* ZrCp2Cl adsorbed on Si-terminated ZrSi2(021) (axes c < a < b): rev-vdW-DF2 shortest Zr-Si distance (adsorbate Zr, surface Si) 2.70 Å, shortest Cl-Zr distance (adsorbate Cl, surface Zr) 2.79 Å, longest Zr-C bond length in the adsorbate 2.57 Å, largest C-C bond length inside the adsorbate 1.43 Å, d_Zr–Cl of the adsorbed species 2.50 Å
* Al2O3 on Al0.25Ga0.75N(0001), O atom (bonded to 3 Al at 1.79 to 1.83 Å; 3.2 Å from the defect's centre; 2.9 Å into the amorphous Al2O3 from the interface at the Ga face (0001) of Al0.25Ga0.75N) at a Ga dangling bond (backed by three N) with added F (charge 0; 0.2 Å into the Al0.25Ga0.75N from the interface at the Ga face (0001) of Al0.25Ga0.75N) in a stack: r2SCAN ΔSCF on HSE06 geometries (remark: atoms' shifts narrowly missed their lab check; one small model of the interface; the glass has partly ordered) O 1s core-electron binding energy shift (ΔCEBE), zeroed at the interior average of the amorphous Al2O3 film without the defect 0.01 eV
* zincblende zinc(II) sulfide, N on the S site (N_S), total spin moment of 1 μB in the 0 charge state and 0 μB in the -1 charge state: HISS (remark: this method missed its lab check) acceptor ionization energy (0/1-) 0.67 eV, (0/1-) defect level below the bottom of the conduction band 3.25 eV
* dissociation of adsorbed SiH3N(CH3)2 into adsorbed N(CH3)2 and SiH3 on the Si-terminated (111) surface of C54 TiSi2 carrying 8.8 Si adatoms per nm², in-plane cell area 1.36 nm²: rev-vdW-DF2 (remark: not checked against measurements) ΔE_r (each adsorbed species calculated separately) -0.21 eV
* H interstitial in amorphous In-Mg-O (In:Mg = 5:1), averaged across samples: DD-PBE0 + transition-state theory with r2SCAN prefactors (remark: a learned potential made the glass; the activation energy is too high, to judge by measurements on In-Ga-Zn oxides) activation energy of the defect diffusion coefficient, charge +1, 100–400 °C 1.23 eV
* gaseous SeMe(SH), name: methyl(sulfanyl)selenium: G0W0@ωB97X-D3(BJ)//ωB97X-D3(BJ) (remark: not checked against measurements) binding energy of occupied level 8, counted from the highest, with levels of like energy grouped 22.9 eV, binding energy of occupied level 9, counted from the highest, with levels of like energy grouped 24.6 eV
* the reaction Cu(hfac)2* → Cu(CF3C(O)CC(CF3)O)(hfac)* + H* on Al-terminated θ-CuAl2(001) precovered with 2.7 C2H5 per nm², 1.83 nm² cell, hfac: hexafluoroacetylacetonate: r2SCAN+rVV10//rev-vdW-DF2 (remark: the same calculation in rev-vdW-DF2 missed its lab check on clean surfaces' barriers; the surface itself rearranges; a lower path, on which other bonds change too, may exist; further bonds break past the saddle) TS energy vs. gas-phase reactant -3.33 eV
* Mg-substituted polar orthorhombic ZrO2 with Mg on 6.25% of cation sites and 3.12% of the O sites vacant to compensate it, (111) thin film, in-plane biaxial strain 0%, one Zr30Mg2O62 quasirandom supercell, homogeneous ferroelectric switching along the polar/spacer layer-exchange path: r2SCAN meta-GGA (remark: not checked against measurements) energy barrier to polarisation reversal, ΔE_b 28.6 meV per formula unit, energy difference between the reversed and initial states at fixed dopant positions 24.7 meV per formula unit, half of the polarisation reversal 2P_s along the c-axis 41.6 μC/cm2
* C2H2(ad) → 2 CH(ad) on Si-terminated Mo3Si(110), precovered with 11.8 N per nm², in-plane cell area 1.35 nm²: rev-vdW-DF2 (remark: this method missed its lab check on clean surfaces' barriers; the layer has a lower arrangement that the search missed; the surface itself rearranges; the layer rearranges into a lower form than its reference; may include a further rebuilding of the surface) transition-state energy relative to that on the clean surface, both referenced to the gas phase 0.37 eV
* nitrogen dangling bond with three Ga neighbours plus an added Cl atom, near the interface of Si3N4 grown on the polar faces of Al0.25Ga0.75N, Si3N4/Al0.25Ga0.75N interface 2, nitrogen-polar (000-1) orientation of the Al0.25Ga0.75N, 1.0 Å into the Al0.25Ga0.75N: HSE06 hybrid DFT (remark: one site in one model; a lower structure may be missing; the passivant also bonds to other atoms; this method missed its lab check) (+2/+1) charge transition level above the VBM of Al0.25Ga0.75N 0.91 eV, (+1/0) charge transition level above the VBM of Al0.25Ga0.75N 1.26 eV
* otherwise adsorbate-free InN(10-10) surface, reaction CH3* + H* → CH4(g) (recombinative desorption) at two top atoms that face each other across a trough (In-CH3 and N-H), A = 1.61 nm² per surface cell: transition-state theory on r2SCAN+rVV10 (remark: this method missed its lab check on barriers) log10 k (k in s⁻¹) at 400 °C 1.6, log10 k (k in s⁻¹) at 550 °C 3.7, log10 k (k in s⁻¹) at 700 °C 5.2
* Ge-centred dangling bond with Si₂Ge back-bonds near the SiO2/Si0.25Ge0.75(001) interface with Si0.25Ge0.75 at its own relaxed lattice constant, 1.4 Å into the Si0.25Ge0.75 from interface 1, total charge 0, reaction: Ge• + HCl → Ge-Cl + H: HISS (remark: one path at one site in one model; the released atom ends up bonded, not free; not checked against measurements) activation energy of the forward reaction 1.11 eV, reverse activation energy 1.23 eV, reaction energy ΔE_r (E_FS − E_IS) -0.12 eV
* Zn7MgSe8 [No. 216], Cu on the Mg site (Cu_Mg), ordered compound, μ_i set to the pure elements: HSE06 hybrid DFT (remark: not checked against measurements) midgap formation energy 2.40 eV, defect charge state q (E_F at midgap) -1 e, defect formation energy of the 0 charge state for E_F at the valence band edge 2.79 eV, defect formation energy of the -1 charge state for E_F at the valence band edge 3.65 eV
* pristine (0001) facet of hexagonal-phase La2O3, O atom (bonded to Ru) of intact adsorbed RuO4, θ = 0.83 nm⁻²: r2SCAN ΔSCF on r2SCAN+rVV10 geometries (remark: not checked against measurements) ΔBE_initial(O 1s) vs. O bonded to Ru in RuO4(g) -1.20 eV
* gallium zinc oxide (amorphous, 1 Ga per 5 Zn), Ga atom (bonded to 4 O and 1 H; to 4 O without the defect; 1.78 Å from the defect) at interstitial H (charge -1; as H on metal; nearest metals Zn at 1.7 Å, Ga at 1.8 Å, Zn at 2.2 Å, Zn at 3.0 Å and Zn at 3.1 Å): r2SCAN meta-GGA (remark: such values missed their lab check; a learned potential made the glass; usually not the lowest form at this charge; the sign means little, as η is near 1) ⁷¹Ga quadrupole coupling constant (C_Q) -6.7 MHz, η_Q 0.98
* Al2O3/GaN(0001) interface, N vacancy with added 2 F (charge +1; 1.1 Å into the GaN from the interface at the Ga face (0001) of GaN; nearest its centre are F at 0.9 Å, F at 1.4 Å and Ga at 1.9 Å) in a stack: PBEsol on HSE06 geometries (remark: atoms' shifts narrowly missed their lab check; one small model of the interface; the glass has partly ordered; includes a wider rearrangement of the stack) defect-induced initial-state O 1s CLS of a single atom at 3.4 Å from the centre of the defect -0.35 eV, defect-induced initial-state N 1s CLS of a single atom at 3.5 Å from the centre of the defect 0.45 eV, defect-induced initial-state N 1s CLS of a single atom at 3.6 Å from the centre of the defect 0.33 eV, defect-induced initial-state Al 2p CLS of a single atom at 3.7 Å from the centre of the defect 0.11 eV, defect-induced initial-state N 1s CLS of a single atom at 3.8 Å from the centre of the defect 0.32 eV, defect-induced initial-state O 1s CLS of a single atom at 3.9 Å from the centre of the defect 0.07 eV
* glassy Ga2O3, Ga atom (with a share of the trapped electrons; neighbours O at 1.89, 1.92 and 1.98 Å; nearest metal Ga at 2.50 Å; 4.75 Å from the defect) at interstitial H (charge -1; as a hydroxyl; nearest metals Ga at 2.4 Å, Ga at 2.4 Å, Ga at 2.9 Å, Ga at 3.3 Å and Ga at 3.4 Å): LAK ΔSCF on r2SCAN geometries (remark: not checked against measurements; a learned potential made the glass; metals trap two of the electrons; includes a lasting rearrangement of the glass; without the cell's charged background, about 0.2 eV higher per unit of positive charge) E_B(Ga 2p) − ⟨E_B(Ga 2p, defect-free film)⟩ -0.60 eV
* amorphous In-Ga-Zn-O (In:Ga:Zn = 3:2:1), O atom (bonded to 3 In, 1 Ga and 1 Zn; 2.83 Å from the defect) at an O vacancy (charge +2; the missing O was bonded to 1 In, 1 Ga and 1 Zn; nearest metals In at 2.2 Å, Ga at 2.5 Å, Zn at 2.7 Å, Zn at 2.7 Å and In at 3.5 Å): r2SCAN meta-GGA (remark: not checked against measurements; a learned potential made the glass; without the cell's charged background, about 0.2 eV higher per unit of positive charge; with the core hole its sign may differ) initial-state oxygen 1s core-electron binding energy minus its mean value in the film without defects 0.79 eV, initial-state O 1s core-level binding energy shift relative to the same atom in the defect-free structure 0.29 eV
* AlN(10-10), with one NH2 on each top Al and one H on each top N, reaction N-H* + ZrCl4 → N-ZrCl3* + HCl (first ligand exchange), 0.93 nm² cell: r2SCAN+rVV10 (remark: not checked against measurements) E(pre-reaction complex) − E(surface) − E(gas-phase reactant) -2.10 eV
* a Si dangling bond (backed by two Si and one O) near the interface of HfO2 on Si(001), 0.6 Å into the Si from interface 2, the lower (001) face of Si against HfO2, total charge 0, reaction: Si-H → bare Si + H on a nearby anion: r2SCAN + harmonic transition-state theory (remark: one path at one site in one model; an end point may not be fully relaxed; only H's modes are counted, with one too many at the saddle; no tunnelling; the same calculation in HSE06 missed its lab check) KIE (k_H/k_D) of the forward reaction at 125 °C 1.6, KIE (k_H/k_D) of the forward reaction at 400 °C 1.3
* the aqueous equilibrium [Sn(OH)6]²⁻ + C6H6O2 ⇌ [Sn(C6H4O2)(OH)4]²⁻ + 2 H2O, ligand, in any protonation state: catecholate: DLPNO-CCSD(T)/CBS//B3LYP-D4 plus ωB97M-V/SMD solvation with no outer waters (remark: not checked against measurements, and ωB97M-V/SMD's mean absolute error on binding constants is 9.3 log units) log10 equilibrium constant (25 °C) 12.3
* gallium zinc oxide (amorphous, 2 Ga per 1 Zn), Ga atom (with a share of the trapped electrons; neighbours O at 1.89, 1.91 and 1.94 Å; nearest metal Ga at 2.72 Å; 1.71 Å from the defect) at an O vacancy (charge 0; the missing O was bonded to 2 Ga and 1 Zn; nearest metals Ga at 1.5 Å, Ga at 1.7 Å, Zn at 2.6 Å, Zn at 3.2 Å and Ga at 3.6 Å): r2SCAN ΔSCF (remark: not checked against measurements; a learned potential made the glass) E_B(Ga 2p) − ⟨E_B(Ga 2p, defect-free film)⟩ -0.04 eV
* GaP (gallium(III) phosphide), Ag on the Ga site (Ag_Ga), total spin moment of 1 μB in the -1 charge state and 0 μB in the -2 charge state: r2SCAN meta-GGA (remark: such barriers missed their lab check, and real ones can be far lower) E_b,n (classical, CC diagram, q = -1 before capture) 2.36 eV, E_b (Marcus), hole capture, q = -2 0.78 eV
* wurtzite-type ZnO(0001) capacitor with Ti-terminated TiN(111) electrodes at zero bias, t = 8 cation layers, B1 TiN strain-matched to the film, single-domain state: r2SCAN+rVV10 (remark: not checked against measurements; an interface reacted; carriers spilled into the film in r2SCAN+rVV10, so barriers and fields reflect a pinned band edge, not the interface) out-of-plane polarization change ΔP_z from the layered hexagonal phase to the film-center structure at zero field 86.5 μC/cm2